DFT results

zinc-blende AlP (F-43m) by DFT (LDA) => volume 20.1 Å³ per atom